MgBeGeSiN4 in #7
functional: r2SCAN
volume: 10 Å³/atom

DyNbB4 in #191
functional: r2SCAN
resistivity at 300 K of a square wire 8 nm wide in r2SCAN: 22.1 μΩ cm

KNbMo2Si6N12 in #155
functional: r2SCAN
lattice thermal conductivity along a at 300 K by the Boltzmann equation in r2SCAN: 92.34 W/(m K)
lattice thermal conductivity along b at 300 K by the Boltzmann equation in r2SCAN: 92.34 W/(m K)
lattice thermal conductivity along c at 300 K by the Boltzmann equation in r2SCAN: 1.94 W/(m K)
free path beyond which half of the heat is carried at 300 K by the Boltzmann equation in r2SCAN: 77.3 nm
mean lattice thermal conductivity with one isotope of each element at 300 K by the Boltzmann equation in r2SCAN: 69.45 W/(m K)
share of the heat-carrying phonons' scattering that is by four-phonon collisions at 300 K by the Boltzmann equation in r2SCAN: 5.7 %

Zr3Nb2WC6 in C2/m
functional: r2SCAN
net moment: 0.0 μB/atom

LaCo4Sn3Sb9 in #146, temperature: 300
functional: r²SCAN+rVV10
lattice thermal conductivity along c at 300 K by the Boltzmann equation in r2SCAN: 4.36 W/(m K)

Y4Rh3PtBiTe3 (10-11) surface in #160
functional: r²SCAN+rVV10
surface energy: 1.3 J/m2

BaBeSi in P63/mmc, (11-24) surface
functional: r2SCAN
work function: 2.8 eV

TlIn in I41md
functional: r2SCAN
volume: 29 Å³/atom

phenakite-type Be2GeO4
functional: HSE06
energy of formation: -2.4 eV/atom

Al7O3(PO4)5 in C2
functional: r2SCAN
Young's modulus: 84 GPa

NF3 (nitrogen trifluoride) in #186, (21-31) slab
functional: r²SCAN+rVV10
surface energy: 0.1 J/m2

Pb3Bi2Te6 (131) surface in #70
functional: r²SCAN+rVV10
surface energy: 0.4 J/m2

Ra3GaN3 in Cmcm
functional: r2SCAN
density: 7.90 g/cm³
energy above competing phases: 75 meV/atom
cohesive energy: 3.52 eV/atom

HgAl2SiAs4 (120) surface in #31
functional: r2SCAN
surface energy: 0.6 J/m2

W2Re2CN in #187
functional: r2SCAN
shear modulus: 224 GPa
Young's modulus: 567 GPa

Zn2AsN3 in #36
functional: DD-RSH-CAM with spin-orbit coupling
calculated excess of the least direct gap over the band gap by DD-RSH-CAM: 0.10 eV

MgFeP2O7 in #2
functional: r²SCAN+U
shear modulus: 59 GPa
Young's modulus: 151 GPa

Zr4O5N in #111
functional: G₀W₀@r²SCAN
narrowing of the bands at the Fermi level by G0W0 from r2SCAN: -3 %
occupied bandwidth by G0W0 from r2SCAN: 8.80 eV
quasiparticle weight Z at the Fermi level by G0W0 from r2SCAN: 0.66

Tl2In3Ga3Te14 in #82
functional: HSE06
calculated band gap: 1.3 eV

Cu2CdP8 in P1
functional: Boltzmann equation in r²SCAN+rVV10
share of the lattice thermal conductivity that is tunnelling between modes at 300 K by the Boltzmann equation in r2SCAN: 7.27 %
ratio of the best direction's lattice thermal conductivity to the worst's at 300 K by the Boltzmann equation in r2SCAN: 1.44
lattice thermal conductivity in its worst direction at 300 K by the Boltzmann equation in r2SCAN: 1.81 W/(m K)
mean width of the phonons, as a share of their frequency, at 300 K by the Boltzmann equation in r2SCAN: 2.67 %
mean lattice thermal conductivity at 300 K by the Boltzmann equation in r2SCAN: 2.25 W/(m K)

Co2Pd3 in #166
functional: r²SCAN+DMFT at 600 K with a fixed double counting, paramagnetic, from the conductivity under 0.5 eV
plasma energy of the conductivity under 0.5 eV by DMFT: 5.87 eV

AcVO4 in P21/c, temperature: 600
functional: r2SCAN
lattice thermal conductivity in its best direction at 600 K by the Boltzmann equation in r2SCAN: 1.67 W/(m K)
mean lattice thermal conductivity with one isotope of each element at 600 K by the Boltzmann equation in r2SCAN: 1.45 W/(m K)
share of the heat-carrying phonons' scattering that is by four-phonon collisions at 600 K by the Boltzmann equation in r2SCAN: 14.0 %
free path beyond which half of the heat is carried at 600 K by the Boltzmann equation in r2SCAN: 8.3 nm
lattice thermal conductivity along a at 600 K by the Boltzmann equation in r2SCAN: 1.32 W/(m K)
lattice thermal conductivity along b at 600 K by the Boltzmann equation in r2SCAN: 1.36 W/(m K)

HfSnO4 in #65, temperature: 300
functional: Boltzmann equation in r²SCAN
mean lattice thermal conductivity in r2SCAN at 300 K: 32.9 W/(m K)
lattice thermal conductivity in its worst direction at 300 K by the Boltzmann equation in r2SCAN: 24.83 W/(m K)
ratio of the best direction's lattice thermal conductivity to the worst's at 300 K by the Boltzmann equation in r2SCAN: 1.88
mean width of the phonons, as a share of their frequency, at 300 K by the Boltzmann equation in r2SCAN: 1.04 %
share of the lattice thermal conductivity that is tunnelling between modes at 300 K by the Boltzmann equation in r2SCAN: 1.03 %

FeGaF6 in #148
functional: r²SCAN+U
density: 4.12 g/cm³
energy above competing phases: 7 meV/atom